## In2MgCu2S5 (No. 8), conduction-band electrons
r²SCAN with spin–orbit coupling results
remark: The undoped crystal's own electrons and holes change the coefficient by 10 μV/K or more up to 10¹⁸ per cm³ at 600 K and up to 10¹⁹ at 900 K, and the second set's often at heavier doping and lower temperature too. Those values hang on the gap, and on giving electrons and holes the same relaxation time. r2SCAN usually makes a gap too narrow. HSE06 gives these bands a gap of 1.26 eV
Seebeck coefficient at 300 K (doping 1e+18 per cm³): -250 μV/K
Seebeck coefficient at 300 K (doping 1e+19 per cm³): -95 μV/K
Seebeck coefficient at 300 K (doping 1e+20 per cm³): -29 μV/K

## Ta4Sr5O15 (No. 164), conduction-band electrons
r²SCAN with spin–orbit coupling results
Seebeck coefficient at 300 K (doping 1e+18 per cm³): -523 μV/K
Seebeck coefficient at 300 K (doping 1e+19 per cm³): -326 μV/K
Seebeck coefficient at 300 K (doping 1e+20 per cm³): -147 μV/K
Seebeck coefficient at 300 K (doping 1e+21 per cm³): -65 μV/K

## LaAsS (Pnma), holes
HSE06 with spin–orbit coupling results
Seebeck coefficient at 300 K (doping 1e+18 per cm³): 120 μV/K
Seebeck coefficient at 300 K (doping 1e+19 per cm³): 131 μV/K
Seebeck coefficient at 300 K (doping 1e+20 per cm³): 34 μV/K

## CuZn2GaTe4 (I-42m), holes
HSE06 with spin–orbit coupling results
Seebeck coefficient at 300 K (doping 1e+18 per cm³): 438 μV/K
Seebeck coefficient at 300 K (doping 1e+19 per cm³): 247 μV/K
Seebeck coefficient at 300 K (doping 1e+20 per cm³): 92 μV/K
Seebeck coefficient at 300 K (doping 1e+21 per cm³): 28 μV/K

## GaBa2SbO (No. 11), conduction-band electrons
r²SCAN with spin–orbit coupling results
remark: The undoped crystal's own electrons and holes change the coefficient by 10 μV/K or more up to 10¹⁸ per cm³ at 600 K and up to 10¹⁹ at 900 K, and the second set's often at heavier doping and lower temperature too. Those values hang on the gap, and on giving electrons and holes the same relaxation time. r2SCAN usually makes a gap too narrow. HSE06 gives these bands a gap of 0.51 eV
Seebeck coefficient at 300 K (doping 1e+18 per cm³): -339 μV/K
Seebeck coefficient at 300 K (doping 1e+19 per cm³): -160 μV/K
Seebeck coefficient at 300 K (doping 1e+20 per cm³): -57 μV/K
Seebeck coefficient at 300 K (doping 1e+21 per cm³): -53 μV/K

## SrLu2O4 (Cmcm), electrons
HSE06 with spin–orbit coupling results
Seebeck coefficient at 300 K (doping 1e+18 per cm³): -443 μV/K
Seebeck coefficient at 300 K (doping 1e+19 per cm³): -250 μV/K
Seebeck coefficient at 300 K (doping 1e+20 per cm³): -90 μV/K
Seebeck coefficient at 300 K (doping 1e+21 per cm³): -21 μV/K

## Zr2FePdBi2 (I-42d), electrons
HSE06 with spin–orbit coupling results
Seebeck coefficient at 300 K (doping 1e+18 per cm³): -520 μV/K
Seebeck coefficient at 300 K (doping 1e+19 per cm³): -325 μV/K
Seebeck coefficient at 300 K (doping 1e+20 per cm³): -149 μV/K
Seebeck coefficient at 300 K (doping 1e+21 per cm³): -55 μV/K

## Li4Ta3NbO12 (R3), electrons
HSE06 with spin–orbit coupling results
Seebeck coefficient at 300 K (doping 1e+18 per cm³): -704 μV/K
Seebeck coefficient at 300 K (doping 1e+19 per cm³): -506 μV/K
Seebeck coefficient at 300 K (doping 1e+20 per cm³): -311 μV/K
Seebeck coefficient at 300 K (doping 1e+21 per cm³): -132 μV/K

## α-Mg3Bi2 (P-3m1), electrons
r²SCAN with spin–orbit coupling results
remark: The undoped crystal's own electrons and holes change the coefficient by 10 μV/K or more up to 10²⁰ per cm³ at 300 K, up to 10²⁰ at 600 K and up to 10²⁰ at 900 K, and the second set's often at heavier doping and lower temperature too. Those values hang on the overlap, and on giving electrons and holes the same relaxation time. r2SCAN can close a real gap. HSE06 gives these bands no gap
Seebeck coefficient at 300 K (doping 1e+18 per cm³): -49 μV/K
Seebeck coefficient at 300 K (doping 1e+19 per cm³): -50 μV/K
Seebeck coefficient at 300 K (doping 1e+20 per cm³): -55 μV/K
Seebeck coefficient at 300 K (doping 1e+21 per cm³): -32 μV/K

## ZnKAs (No. 194), hole-type charge carriers
r²SCAN with spin–orbit coupling results
remark: The undoped crystal's own electrons and holes change the coefficient by 10 μV/K or more up to 10¹⁸ per cm³ at 900 K, and the second set's often at heavier doping and lower temperature too. Those values hang on the gap, and on giving electrons and holes the same relaxation time. r2SCAN usually makes a gap too narrow. HSE06 gives these bands a gap of 1.15 eV
Seebeck coefficient at 300 K (doping 1e+18 per cm³): 375 μV/K
Seebeck coefficient at 300 K (doping 1e+19 per cm³): 196 μV/K
Seebeck coefficient at 300 K (doping 1e+20 per cm³): 96 μV/K
Seebeck coefficient at 300 K (doping 1e+21 per cm³): 41 μV/K

## Pt3Zn2O8 (No. 12), hole-type charge carriers
r²SCAN with spin–orbit coupling results
Seebeck coefficient at 300 K (doping 1e+18 per cm³): 606 μV/K
Seebeck coefficient at 300 K (doping 1e+19 per cm³): 409 μV/K
Seebeck coefficient at 300 K (doping 1e+20 per cm³): 225 μV/K
Seebeck coefficient at 300 K (doping 1e+21 per cm³): 93 μV/K

## Sr2Si5N8 (No. 31), hole-type charge carriers
HSE06 with spin–orbit coupling results
Seebeck coefficient at 300 K (doping 1e+18 per cm³): 619 μV/K
Seebeck coefficient at 300 K (doping 1e+19 per cm³): 421 μV/K
Seebeck coefficient at 300 K (doping 1e+20 per cm³): 230 μV/K
Seebeck coefficient at 300 K (doping 1e+21 per cm³): 75 μV/K

## Ca4LaO(BO3)3 (Cm), electrons
r²SCAN with spin–orbit coupling results
Seebeck coefficient at 300 K (doping 1e+18 per cm³): -524 μV/K
Seebeck coefficient at 300 K (doping 1e+19 per cm³): -332 μV/K
Seebeck coefficient at 300 K (doping 1e+20 per cm³): -174 μV/K
Seebeck coefficient at 300 K (doping 1e+21 per cm³): -39 μV/K

## CuSrSeF (No. 129), conduction-band electrons
HSE06 with spin–orbit coupling results
Seebeck coefficient at 300 K (doping 1e+18 per cm³): -332 μV/K
Seebeck coefficient at 300 K (doping 1e+19 per cm³): -152 μV/K
Seebeck coefficient at 300 K (doping 1e+20 per cm³): -42 μV/K

## Al3LuC3 (No. 194), conduction-band electrons
r²SCAN with spin–orbit coupling results
remark: The undoped crystal's own electrons and holes change the coefficient by 10 μV/K or more up to 10¹⁹ per cm³ at 600 K and up to 10¹⁹ at 900 K, and the second set's often at heavier doping and lower temperature too. Those values hang on the gap, and on giving electrons and holes the same relaxation time. r2SCAN usually makes a gap too narrow. HSE06 gives these bands a gap of 0.70 eV
Seebeck coefficient at 300 K (doping 1e+18 per cm³): -467 μV/K
Seebeck coefficient at 300 K (doping 1e+19 per cm³): -277 μV/K
Seebeck coefficient at 300 K (doping 1e+20 per cm³): -109 μV/K
Seebeck coefficient at 300 K (doping 1e+21 per cm³): -32 μV/K

## Sr3ScB3O9 (No. 148), hole-type charge carriers
HSE06 with spin–orbit coupling results
remark: The holes are so heavy that they may hop rather than move in bands, which the calculation assumes
Seebeck coefficient at 300 K (doping 1e+18 per cm³): 772 μV/K
Seebeck coefficient at 300 K (doping 1e+19 per cm³): 574 μV/K
Seebeck coefficient at 300 K (doping 1e+20 per cm³): 375 μV/K
Seebeck coefficient at 300 K (doping 1e+21 per cm³): 173 μV/K